Simulation summary

C15H10N4O2 [P-1, no. 2] by r2SCAN+rVV10 shifted to the HSE06 gap → static index of refraction (electronic only) 1.85, high-frequency dielectric constant 3.41, optical constant n at 589 nm 1.91, zero-frequency electronic birefringence Δn(0) 0.368, Δn(589 nm) 0.415, reciprocal dispersive power 17
VBrCl [P3m1, no. 156] by r2SCAN+U+rVV10 shifted to the HSE06 gap → static index of refraction (electronic only) 1.92, high-frequency dielectric constant 3.70, optical constant n at 589 nm 1.96, zero-frequency electronic birefringence Δn(0) 0.069, Δn(589 nm) 0.079, reciprocal dispersive power 33
Fr2YInBr6 [Fm-3m, no. 225] by r2SCAN+rVV10 shifted to the HSE06 gap → static index of refraction (electronic only) 1.88, high-frequency dielectric constant 3.52, optical constant n at 589 nm 1.94, reciprocal dispersive power 17, direct absorption onset at α = 1 μm⁻¹ 3.59 eV, computed absorption edge offset above E_g 0.09 eV
KIrCl4 [C2/c, no. 15] by r2SCAN+rVV10 shifted to the HSE06 gap → static index of refraction (electronic only) 1.84, high-frequency dielectric constant 3.37, optical constant n at 589 nm 1.89, zero-frequency electronic birefringence Δn(0) 0.106, Δn(589 nm) 0.132, reciprocal dispersive power 21
K2Ca3Cl8 [C2/m] by r2SCAN+rVV10 shifted to the HSE06 gap → static index of refraction (electronic only) 1.58, high-frequency dielectric constant 2.51, optical constant n at 589 nm 1.60, zero-frequency electronic birefringence Δn(0) 0.009, Δn(589 nm) 0.010, reciprocal dispersive power 48
CsCaI2Br [P4/mmm, no. 123] by r2SCAN+rVV10 shifted to the HSE06 gap → static index of refraction (electronic only) 1.81, high-frequency dielectric constant 3.27, optical constant n at 589 nm 1.85, zero-frequency electronic birefringence Δn(0) 0.026, Δn(589 nm) 0.031, reciprocal dispersive power 28
Rb2CoS2 [Ibam, no. 72] by r2SCAN+rVV10 shifted to the HSE06 gap → static index of refraction (electronic only) 1.91, high-frequency dielectric constant 3.63, optical constant n at 589 nm 1.96, zero-frequency electronic birefringence Δn(0) 0.143, Δn(589 nm) 0.177, reciprocal dispersive power 20
C4H9N4Sb [P-1] by r2SCAN+rVV10 shifted to the HSE06 gap → static index of refraction (electronic only) 1.80, high-frequency dielectric constant 3.25, optical constant n at 589 nm 1.85, zero-frequency electronic birefringence Δn(0) 0.268, Δn(589 nm) 0.295, reciprocal dispersive power 23
C9H11N3O3S2 [P-1, no. 2] by r2SCAN+rVV10 shifted to the HSE06 gap → static index of refraction (electronic only) 1.81, high-frequency dielectric constant 3.27, optical constant n at 589 nm 1.86, zero-frequency electronic birefringence Δn(0) 0.361, Δn(589 nm) 0.422, reciprocal dispersive power 21
Li2RuH6 [Immm, no. 71] by r2SCAN shifted to the HSE06 gap → static index of refraction (electronic only) 2.42, high-frequency dielectric constant 5.84, optical constant n at 589 nm 2.60, zero-frequency electronic birefringence Δn(0) 0.514, Δn(589 nm) 0.762, direct absorption onset at α = 1 μm⁻¹ 2.93 eV
CrNb3(PO4)6 [R3, no. 146] by r2SCAN+U shifted to the HSE06 gap → static index of refraction (electronic only) 1.79, high-frequency dielectric constant 3.19, optical constant n at 589 nm 1.83, zero-frequency electronic birefringence Δn(0) 0.014, Δn(589 nm) 0.016, reciprocal dispersive power 25
Cu2NiO4 [C2/c, no. 15] by r2SCAN+U shifted to the HSE06 gap → static index of refraction (electronic only) 3.08, high-frequency dielectric constant 9.51, optical constant n at 589 nm 3.90, zero-frequency electronic birefringence Δn(0) 0.606, Δn(589 nm) 1.205, direct absorption onset at α = 1 μm⁻¹ 1.69 eV
Cs2RbGaO3 [C2/m, no. 12] by r2SCAN shifted to the HSE06 gap → static index of refraction (electronic only) 1.77, high-frequency dielectric constant 3.13, optical constant n at 589 nm 1.80, zero-frequency electronic birefringence Δn(0) 0.047, Δn(589 nm) 0.052, reciprocal dispersive power 32
CaYAgSe3 [P21/m, no. 11] by r2SCAN shifted to the HSE06 gap → static index of refraction (electronic only) 2.59, high-frequency dielectric constant 6.70, optical constant n at 589 nm 2.84, zero-frequency electronic birefringence Δn(0) 0.025, Δn(589 nm) 0.050, direct absorption onset at α = 1 μm⁻¹ 2.23 eV
K6CoF8 [R-3m, no. 166] by r2SCAN+U shifted to the HSE06 gap → static index of refraction (electronic only) 1.40, high-frequency dielectric constant 1.95, optical constant n at 589 nm 1.40, reciprocal dispersive power 81, direct absorption onset at α = 1 μm⁻¹ 6.44 eV, computed absorption edge offset above E_g 1.83 eV
CsNaTcCl6 [P-31c] by r2SCAN+rVV10 shifted to the HSE06 gap → static index of refraction (electronic only) 1.73, high-frequency dielectric constant 3.00, optical constant n at 589 nm 1.78, zero-frequency electronic birefringence Δn(0) 0.003, Δn(589 nm) 0.003, reciprocal dispersive power 19
NdAl3Br12 [P3121, no. 152] by r2SCAN+rVV10 shifted to the HSE06 gap → static index of refraction (electronic only) 1.76, high-frequency dielectric constant 3.11, optical constant n at 589 nm 1.80, zero-frequency electronic birefringence Δn(0) 0.001, Δn(589 nm) 0.002, reciprocal dispersive power 32
Pm2O3 [Ia-3] by r2SCAN shifted to the HSE06 gap (remark: 4f levels left out) → static index of refraction (electronic only) 1.94, high-frequency dielectric constant 3.76, optical constant n at 589 nm 1.98, reciprocal dispersive power 38, direct absorption onset at α = 1 μm⁻¹ 5.25 eV, computed absorption edge offset above E_g 0.06 eV
Ag2TeSe2S [Cc] by r2SCAN+rVV10 shifted to the HSE06 gap → static index of refraction (electronic only) 3.97, high-frequency dielectric constant 15.7, optical constant n at 589 nm 4.27, zero-frequency electronic birefringence Δn(0) 0.147, Δn(589 nm) 1.476, direct absorption onset at α = 1 μm⁻¹ 1.12 eV
Sr(OH)I·4H2O [P-1, no. 2] by r2SCAN+rVV10 shifted to the HSE06 gap → static index of refraction (electronic only) 1.67, high-frequency dielectric constant 2.79, optical constant n at 589 nm 1.70, zero-frequency electronic birefringence Δn(0) 0.020, Δn(589 nm) 0.022, reciprocal dispersive power 36
ordered Ba0.5Ca0.5Fe2O4 [P-31m, no. 162] by r2SCAN+U shifted to the HSE06 gap → static index of refraction (electronic only) 1.99, high-frequency dielectric constant 3.94, optical constant n at 589 nm 2.05, zero-frequency electronic birefringence Δn(0) 0.028, Δn(589 nm) 0.036, reciprocal dispersive power 22
Na3Tm3ZrS8 [R-3m] by r2SCAN shifted to the HSE06 gap → static index of refraction (electronic only) 2.29, high-frequency dielectric constant 5.22, optical constant n at 589 nm 2.43, zero-frequency electronic birefringence Δn(0) 0.171, Δn(589 nm) 0.227, reciprocal dispersive power 11
Y4OsBr4 [C2/c, no. 15] by r2SCAN+rVV10 shifted to the HSE06 gap → static index of refraction (electronic only) 2.89, high-frequency dielectric constant 8.34, optical constant n at 589 nm 3.62, zero-frequency electronic birefringence Δn(0) 0.117, Δn(589 nm) 1.096, direct absorption onset at α = 1 μm⁻¹ 1.50 eV
ordered Hg0.125Cd0.875Te [F-43m, no. 216] by r2SCAN shifted to the HSE06 gap with spin–orbit coupling → static index of refraction (electronic only) 2.79, high-frequency dielectric constant 7.77, optical constant n at 589 nm 3.09, direct absorption onset at α = 1 μm⁻¹ 1.10 eV, computed absorption edge offset above E_g 0.08 eV, direct absorption onset at α = 10 μm⁻¹ 2.36 eV
Cu2CdGeTe2S2 [C2, no. 5] by r2SCAN shifted to the HSE06 gap → static index of refraction (electronic only) 3.11, high-frequency dielectric constant 9.64, optical constant n at 589 nm 3.68, zero-frequency electronic birefringence Δn(0) 0.212, Δn(589 nm) 0.624, direct absorption onset at α = 1 μm⁻¹ 1.13 eV
BiMgO3 [R3] by r2SCAN shifted to the HSE06 gap → static index of refraction (electronic only) 2.22, high-frequency dielectric constant 4.93, optical constant n at 589 nm 2.39, zero-frequency electronic birefringence Δn(0) 0.039, Δn(589 nm) 0.041, direct absorption onset at α = 1 μm⁻¹ 2.63 eV
Li3PaV2Te6 [C2/m] by r2SCAN+rVV10 shifted to the HSE06 gap → static index of refraction (electronic only) 2.93, high-frequency dielectric constant 8.57, optical constant n at 589 nm 3.64, zero-frequency electronic birefringence Δn(0) 0.285, Δn(589 nm) 0.684, direct absorption onset at α = 1 μm⁻¹ 2.05 eV
La8O8Te3Se [P4/mmm, no. 123] by r2SCAN shifted to the HSE06 gap → static index of refraction (electronic only) 2.43, high-frequency dielectric constant 5.89, optical constant n at 589 nm 2.59, zero-frequency electronic birefringence Δn(0) 0.134, Δn(589 nm) 0.200, reciprocal dispersive power 10
AgSbH2Cl8 [C2/m, no. 12] by r2SCAN+rVV10 shifted to the HSE06 gap → static index of refraction (electronic only) 1.82, high-frequency dielectric constant 3.32, optical constant n at 589 nm 1.88, zero-frequency electronic birefringence Δn(0) 0.091, Δn(589 nm) 0.102, direct absorption onset at α = 1 μm⁻¹ 2.56 eV
La2OSe2 [Ibam, no. 72] by r2SCAN shifted to the HSE06 gap → static index of refraction (electronic only) 2.52, high-frequency dielectric constant 6.34, optical constant n at 589 nm 2.70, zero-frequency electronic birefringence Δn(0) 0.087, Δn(589 nm) 0.131, direct absorption onset at α = 1 μm⁻¹ 2.65 eV
ordered BeSiAs0.5P1.5 [C2, no. 5] by r2SCAN shifted to the HSE06 gap → static index of refraction (electronic only) 2.95, high-frequency dielectric constant 8.69, optical constant n at 589 nm 3.18, zero-frequency electronic birefringence Δn(0) 0.023, Δn(589 nm) 0.035, direct absorption onset at α = 1 μm⁻¹ 3.04 eV
KMnP4O12 [C2/m, no. 12] by r2SCAN+U shifted to the HSE06 gap → static index of refraction (electronic only) 1.56, high-frequency dielectric constant 2.44, optical constant n at 589 nm 1.58, zero-frequency electronic birefringence Δn(0) 0.051, Δn(589 nm) 0.061, reciprocal dispersive power 42